At the r2SCAN-L level, Hg5Sn3 [P4/mmm] (remark: doubtful: it includes the strain energy of another functional's geometry) shows an energy of formation of 0.2 eV/atom.